Simulation summary

At the HSE06 hybrid DFT level, Cd on Ga's site in β-Ga2O3 (C2/m) (charge 0, spin 1/2, on the Ga site with 6 O at a mean 2.00 Å, about C1 symmetry, nucleus: Ga with 4 O at 1.82 to 1.88 Å, 1.88 Å from the atom with the most spin) (remark: the isotropic part lacks core polarization) shows a smallest-magnitude principal value of the ⁶⁹Ga hyperfine tensor of -57.3 MHz, a ⁶⁹Ga A-tensor eigenvalue of intermediate magnitude of -61.3 MHz and a gallium-69 hyperfine parameter along the principal axis of strongest coupling of -62.3 MHz.

At the HSE06 hybrid DFT level, an N dangling bond (backed by two Si) with S in place of the N near the interface of nitrided SiO2 on Si(110) (distance from interface 2 into the Si: 0.2 Å) (remark: one site in one model; the defect moves or rebonds away from this site; not checked against measurements) shows a passivation reaction energy (negative if exothermic) exchanging atoms with orthorhombic S8 and N2 molecules (Fermi level at mid-gap of Si) of 0.10 eV.

At the r2SCAN ΔSCF level, a Ga atom (with a share of the trapped electrons; neighbours O at 1.87, 1.93 and 1.93 Å; nearest metal Zn at 2.58 Å; 1.62 Å from the defect) at an O vacancy (charge 0; the missing O was bonded to 1 Ga and 2 Zn; nearest metals Zn at 1.6 Å, Ga at 1.6 Å, Zn at 2.1 Å, Zn at 3.3 Å and Ga at 3.3 Å) in amorphous indium gallium zinc oxide with an atomic ratio of In:Ga:Zn = 1:1:2 (remark: not checked against measurements; a learned potential made the glass; includes a lasting rearrangement of the glass) shows a Ga 2p core-level binding energy shift relative to the Ga average in the defect-free film of -0.53 eV.

According to LAK on r2SCAN geometries, an H atom (neighbours Zn at 1.59 Å (which has 3 O), In at 1.86 Å (4 O); nearest O at 2.27 and 2.51 Å) at an O vacancy with one H 2.9 Å away (charge 0; as H on metal; the missing O was bonded to 3 In and 1 Zn; the metals nearest to the vacant site are In at 2.1 Å, In at 2.2 Å, Zn at 2.3 Å, In at 2.3 Å and In at 3.6 Å) in amorphous indium gallium zinc oxide with an atomic ratio of In:Ga:Zn = 4:1:1 (remark: a learned potential made the glass; it may ionize in a larger cell; this form is never the stable one in HSE06) has a s-orbital spin population in the atom's PAW sphere of 0.007 electrons.